crystal & symmetry & case & method & result \\
\hline
wurtzite zinc(II) oxide & - & uniaxial strain ∥ [1-100]: +1% & SevenNet-l3i5 (machine-learned potential) & lowest optical-branch frequency at the BZ center (negative for an imaginary mode) 91.04 cm-1 \\
Zn4Bi2S & P4/mmm & - & SevenNet-0 (machine-learned potential) & average volume per atom 25 Å³/atom \\
NaPO$_{3}$ (sodium metaphosphate) & R-3c, no. 167 & +3% equibiaxial strain in (0001), other strain components zero & SevenNet-0 (machine-learned potential) & strain energy 5.516 meV/atom; average in-plane stress (σ$_{xx}$ + σ$_{yy}$)/2 (tensile > 0) 1.852 GPa \\
Fe$_{5}$Co$_{4}$Ni & P4/mmm, no. 123 & - & PBEsol & enthalpy of formation 0.0 eV atom⁻¹ \\